Simulation summary

crystal	case	theory	remark	result
vitreous SnO2	reaction Sn-O + CH3OH → Sn-OCH3 + H-O of one molecule with one Sn-O bond, for cleavage of one 1.92 Å bond selected for a low transition-state energy, where the attacked Sn has 6 O neighbors and the departing O has 2 Sn neighbors, with an Sn–O–Sn angle of 140°	r²SCAN on r²SCAN+rVV10 geometries	barely checked against measurements; a learned potential made the glass; other bonds change too; probably about 0.2 eV too low, to judge by coupled cluster on molecules; the search is unsure in glasses with a metal; the attacked bond doesn't fully break	transition-state energy (relative to the free gas and the empty glass) 1.66 eV
vitreous SrTiO3	reaction Sr-O + NH3 → Sr-NH2 + H-O of one molecule with one Sr-O bond, at one typical 2.5 Å bond of the attacked SrO8 unit, leaving-group O attached to 1 Ti and 3 Sr, its other bonds at 94°, 106° and 114° to this one	rev-vdW-DF2 on r²SCAN+rVV10 geometries	barely checked against measurements; a learned potential made the glass; other bonds change too; probably about 0.2 eV too low, to judge by coupled cluster on molecules; the search is unsure in glasses with a metal	transition-state energy (relative to the free gas and the empty glass) 1.68 eV; activation barrier (from the molecule's lowest state beside the bond) 0.80 eV
amorphous GeSe	reaction Ge-Ge + H2 → Ge-H + H-Ge of one molecule with one Ge-Ge bond, at one 2.72 Å bond picked as typical, with the attacked Ge bonded to 2 Se and 1 Ge, and the leaving Ge to 2 Se and 2 Ge at angles of 114°, 115° and 127° to the bond	PBE0-D3(BJ) on r²SCAN+rVV10 geometries	barely checked against measurements; a learned potential made the glass; probably about 0.2 eV too low, to judge by coupled cluster on molecules	transition-state energy (relative to the free gas and the empty glass) 1.20 eV; activation barrier (from the molecule's lowest state beside the bond) 1.27 eV
Cl-Si(100) surface (2×1, 1 Cl on each dimer atom)	etch step (*Si)2(*SiCl)Si• + Cl2(g) → (*Si)2(*SiCl)SiCl + Cl(g) (the dangling bond taking Cl from Cl2), lateral cell size: 1.18 nm²	rev-vdW-DF2//r²SCAN+rVV10	r2SCAN+rVV10 missed its lab check on barriers; a higher saddle may lie on the way; semilocal DFT tends to lower or remove radicals' barriers; without the halogen atom's spin-orbit coupling	transition-state energy (relative to the separated reactants) -0.27 eV
vitreous TiSi2O6	reaction Si-O + H2O → Si-OH + H-O of one molecule with one Si-O bond, local geometry of one site picked for a low-energy final state: 1.64 Å bond from the attacked Si (4 O ligands) to the leaving O (bound to 1 Si and 1 Ti, 140° apart)	PBE0-D3(BJ) on r²SCAN+rVV10 geometries	barely checked against measurements; a learned potential made the glass; probably about 0.2 eV too low, to judge by coupled cluster on molecules; the search is unsure in glasses with a metal	transition-state energy (relative to the free gas and the empty glass) 0.15 eV
β-Si3N4(0001) (NH2: 6.0 nm⁻², NH: 6.0 nm⁻²)	etch step (*N)2(*NH)Si(CH3) + HF(g) + H2O(g) → (*N)2SiF(CH3)···*NH2 + H2O(g) (HF adding across the Si-N back bond (to *NH), with H2O as the proton's relay), lateral cell size: 1.50 nm²	HSE06-D3(BJ)//r²SCAN+rVV10	r2SCAN+rVV10 missed its lab check on barriers	transition-state energy (relative to the separated reactants) 0.13 eV; reverse barrier (from an intermediate) 0.34 eV
porous OSG low-k dielectric (SiCOH) with Si:CH3 = 3:2 (represented by Si27C18O45H54)	reaction Si-O + H2S → Si-SH + H-O of one molecule with one Si-O bond, single site chosen for a low-energy transition state: bond length 1.63 Å, Si under attack with 3 O and 1 C neighbors, departing O with 2 Si neighbors and a bond angle of 144°	r²SCAN on r²SCAN+rVV10 geometries	barely checked against measurements; the glass is a bond-switching model; probably about 0.2 eV too low, to judge by coupled cluster on molecules	transition-state energy (relative to the free gas and the empty glass) 1.67 eV; activation barrier (from the molecule's lowest state beside the bond) 1.68 eV
hydrogenated amorphous silicon, with 10% H (modelled as H12Si108)	reaction Si-Si + HCl → Si-Cl + H-Si of one molecule with one Si-Si bond, lowest found in a search over such bonds	r²SCAN+rVV10	barely checked against measurements; a learned potential made the glass; some cells of the glass have a lower form; probably about 0.2 eV too low, to judge by coupled cluster on molecules; the molecule may have easier ways to react; the attacked bond doesn't fully break	transition-state energy (relative to the free gas and the empty glass) -0.06 eV
borosilicate glass with a 4:15 molar ratio of boron to silicon (model composition Si30B8O72)	reaction B-O + HCl → B-Cl + H-O of one molecule with one B-O bond, B–O scission at a site chosen as representative, 1.36 Å bond, target B bound to 3 O, leaving-group O shared by 1 B and 1 Si with a bridging angle of 143°	r²SCAN+rVV10	barely checked against measurements; the glass is a bond-switching model; probably about 0.2 eV too low, to judge by coupled cluster on molecules; the highest of 2 saddles	transition-state energy (relative to the free gas and the empty glass) 0.94 eV; activation barrier (from the molecule's lowest state beside the bond) 1.07 eV
amorphous SiOCN network in which 11% of the atoms are hydrogen (simulation cell Si40O40N18C10H14)	reaction Si-C + HCl → Si-Cl + H-C of one molecule with one Si-C bond, one typical bond, r = 1.88 Å, θ(Si–C–X) = 106°/107°/120°, nearest neighbors of attacked Si: 2 O and 2 C, of leaving C: 2 H and 2 Si	PBE0-D3(BJ) on r²SCAN+rVV10 geometries	barely checked against measurements; the glass is a bond-switching model; probably about 0.2 eV too low, to judge by coupled cluster on molecules	transition-state energy (relative to the free gas and the empty glass) 1.61 eV; activation barrier (from the molecule's lowest state beside the bond) 2.07 eV
vitreous Zr2Al2O7	reaction Zr-O + H2 → Zr-H + H-O of one molecule with one Zr-O bond, for a single typical 2.21 Å bond, target Zr 7-fold coordinated by O, leaving O attached to 2 Al and 1 Zr at 97° and 139° to the bond	PBE0-D3(BJ) on r²SCAN+rVV10 geometries	barely checked against measurements; a learned potential made the glass; probably about 0.2 eV too low, to judge by coupled cluster on molecules; the search is unsure in glasses with a metal; the attacked bond doesn't fully break; a higher saddle may lie on the way	transition-state energy (relative to the free gas and the empty glass) 2.23 eV
vitreous MgAl2O4	reaction Mg-O + HF → Mg-F + H-O of one molecule with one Mg-O bond, lowest located in a site search for this bond type	r²SCAN on r²SCAN+rVV10 geometries	barely checked against measurements; a learned potential made the glass; probably about 0.2 eV too low, to judge by coupled cluster on molecules; the search is unsure in glasses with a metal; the molecule may have easier ways to react; the attacked bond doesn't fully break	transition-state energy (relative to the free gas and the empty glass) -0.31 eV